Simulation summary

Bi2S2Se [Immm], (010) surface, 5.5 Å film | r²SCAN | electron affinity: 3.87 eV
Rh2ZnIn5 [P42/m], (001) surface, 7.1 Å film | HSE03 | work function: 4.13 eV
Ca4PdAg [P4/mmm, no. 123], neutral V_Pd, 24-atom supercell, referenced to the pure elements | MACE-MPA-0 (machine-learned potential) | defect formation energy: 1.87 eV
Cs2NaFeBr6 [I4/mmm, no. 139], Rb_Cs, substitution level 1/6 | r2SCAN+rVV10 (remark: not the ground state) | substitution energy: 0.31 eV
Y3Ge2Si2 [C2/m, no. 12], (001) facet, slab thickness = 20.0 Å | HSEsol | work function: 2.97 eV
Ba2CoGe2O7 [P-421m, no. 113], neutral H_i, supercell of 24 atoms | HSE06 | computed widest gap near the Fermi level: 2.195 eV | computed gap between filled and empty levels: 2.195 eV | net spin moment of the cell: 5 μB | largest spin moment on one atom: 2.598 μB
Al5AsSb4 [Imm2], (100) surface, 8.6 Å film | MS-PBEl (remark: doubtful: it includes the strain energy of another functional's geometry) | surface energy: 0.60 J/m²
Pt2B [P63/mmc, no. 194], Be_Pt, substitution level 1/16 | r²SCAN | lattice constant a: 2.953 Å | lattice constant c: 10.14 Å | mean distance from the doped site to its 3 nearest neighbours: 2.434 Å | change in volume per atom: -0.496 %
LiNd2O3H [Immm, no. 71], (010) facet, slab thickness = 7.3 Å | r²SCAN | ionization potential: 3.86 eV
TaVPd2 [P4mm] | LAK (remark: doubtful: it includes the strain energy of another functional's geometry) | energy of mixing from TaPd and VPd in the P4/nmm structure: -8.605 meV/atom
Ti5Ru4Ga [P4/mmm, no. 123], (110) facet, slab thickness = 8.7 Å | LDA | work function: 4.45 eV
LaCuIn [P-62m, no. 189] | PBEsol | computed band gap: 0.00 eV